Computed values

Task: estimate the HSE06 ΔSCF on r²SCAN+rVV10 geometries result for an Al atom (in CH3AlClO3; bonded to O and Cl, and to 3 O of the surface) of the adsorbed product of the step O-AlMeCl* + O3 → O-AlCl(OOOMe)* (earlier: AlMe2Cl monomer binds at O-H and loses Me as CH4) on (0001)-oriented α-Al2O3 with its surface hydroxylated to 15.3 bridging OH per nm² (coverage 0.73 per nm²) (remark: its lab check passed, but had no case like this; the product may have lower forms).
Answer: Al 2p3/2 chemical shift referenced to the substrate's own Al 2p3/2 line 0.99 eV